Crystal; Space group; System; Functional; Remark; Result
SiH2SiH2/Si-terminated Mo3Si(110) with an F precoverage of 17.7 nm⁻²; -; surface cell area 1.35 nm²; rev-vdW-DF2; "the surface itself rearranges; only a state on top of the layer, and a chemisorbed one may have been missed"; "maximum Si-H bond length within the adsorbate 1.49 Å; silicon–silicon bond length in the adsorbate 2.18 Å"
orthorhombic Si2CN4; Aea2; vanadium-on-silicon substitution; r²SCAN; -; "minimum V–N interatomic distance in charge state +1 1.79 Å; vanadium displacement from the lattice site in the +1 charge state 0.02 Å; minimum V–N interatomic distance in charge state 0 1.84 Å; vanadium displacement from the lattice site in the 0 charge state 0.12 Å; minimum V–N interatomic distance in charge state -1 1.91 Å; vanadium displacement from the lattice site in the -1 charge state 0.21 Å"
Zn2SnO4; P4122; interstitial Ar; DD-RSH-CAM; "the carriers may be the host's own; a lower state may be missing; the guest may have taken a host atom's site; the host's gap may be too wide; this method missed its lab check"; "transition level ε(0/2+) measured from the VBM 2.77 eV; transition level ε(0/2+) measured down from the CBM 2.01 eV"
gaseous GeMeI; -; name: iodo(methyl)germanium; binary-encounter-Bethe (BEB) theory on G0W0 levels//ωB97X-D3(BJ); not checked against measurements; "⟨σ_ion v⟩ for Maxwellian electrons at kT_e = 2 eV 8.3e-16 m³/s; ⟨σ_ion v⟩ for Maxwellian electrons at kT_e = 3 eV 5.4e-15 m³/s; ⟨σ_ion v⟩ for Maxwellian electrons at kT_e = 5 eV 2.8e-14 m³/s; ⟨σ_ion v⟩ for Maxwellian electrons at kT_e = 10 eV 1.2e-13 m³/s"
amorphous In-Ga oxide (In:Ga = 2:1); -; "O atom (bonded to 4 In; 2.80 Å from the defect) at interstitial H (charge -1; as a hydroxyl; nearest metals Ga at 2.5 Å, In at 2.6 Å, In at 2.7 Å, Ga at 2.8 Å and In at 3.5 Å)"; r²SCAN; "such values missed their lab check; a learned potential made the glass; it may ionize in a larger cell; metals trap two of the electrons, and in HSE06 such forms are almost never as stable as charge +1"; "¹⁷O quadrupole coupling C_Q (eQV_zz/h) 3.48 MHz; quadrupole asymmetry parameter η 0.53"
reaction SiH4* + Cl* → SiH3* + HCl* on Rh(211) precovered with 5.6 Cl per nm²; -; surface cell area 1.07 nm²; harmonic transition-state theory on optB88-vdW//rev-vdW-DF2; "the same calculation in rev-vdW-DF2 missed its lab check on clean surfaces' barriers; an adsorbed state may be short-lived; only a state on top of the layer, and a chemisorbed one may have been missed; it may split as it lands; only an estimate, as no saddle converged"; "base-10 logarithm of the per-site forward rate constant in s⁻¹ at 200 °C and unit coverages 6.5; base-10 logarithm of the per-site forward rate constant in s⁻¹ at 300 °C and unit coverages 7.3; base-10 logarithm of the per-site forward rate constant in s⁻¹ at 400 °C and unit coverages 7.8"
reaction Cu(Cp)* + O* → Cu(cyclo[CCHCHCHCH])* + OH* on Cu(111); -; -; rev-vdW-DF2; "this method puts whole depositions too far uphill; an adsorbate's ring lies on the surface, and has nearly left its metal"; reaction energy at infinite separation of the adsorbed species 0.16 eV
hexagonal Ru; P63/mmc; fully relaxed (11-22)[-1-123] shear deformation; r²SCAN; -; "strain perpendicular to the slip plane at a shear strain of 1.4% 0.0 %; strain perpendicular to the slip plane at a shear strain of 3.5% 0.1 %; strain perpendicular to the slip plane at a shear strain of 7% 0.6 %"
bare (-111) surface of monoclinic HfO2; -; "C atom (bonded to H, C and S; one of 2 alike) of intact adsorbed thiophene, surface coverage 0.76 nm⁻²"; HSE06 ΔSCF on r²SCAN+rVV10 geometries; not checked against measurements; core-level C 1s binding-energy shift (relative to C bonded to H, C and S in gaseous thiophene) -0.31 eV
SiO2(101) (α-cristobalite, 4.9 single silanols/nm²); -; band of the C-C stretch of CH2 bonded to C and N (2 modes per cell) at the reacting site after the step O-H* + SiMe3(NC4H8) → O-SiMe2(NC4H8)* + CH4, cell area 1.6 nm²; r²SCAN+rVV10; "such values missed their lab check in r2SCAN+rVV10; the product may have lower forms"; "position of the band's lowest-lying mode in the harmonic approximation 962 cm^-1; highest harmonic frequency in the band 985 cm^-1"
hydroxyl-covered hexagonal La2O3(0001) bearing 10.0 OH groups per square nanometer; -; "N atom (in C9H24HfN3; bonded to 2 C and Hf; accepting an H bond from O; one of 3 alike) of the adsorbed product of the step O-H* + Hf(NEtMe)4 → O-Hf(NEtMe)3* + HNEtMe, surface coverage 0.83 nm⁻²"; r²SCAN+rVV10; "one of several forms of this termination; the surface is metastable, as it has a lower form; the product may have lower forms"; "d_min(N–C) 1.45 Å; largest bond length d(N–C) 1.46 Å; N–Hf bond length 2.10 Å; acceptor···H separation in the H bond accepted from O–H 2.05 Å; z coordinate relative to the highest non-hydrogen atom of the slab without adsorbate 2.4 Å"
θ-TaN(0001) with a full layer of NH in the next N sites and adsorbed SiHCl3; -; molecular adsorption, coverage 1.12 nm⁻²; r²SCAN+rVV10; "not checked against measurements; an idealized termination"; binding energy to the surface (negative if bound) -0.40 eV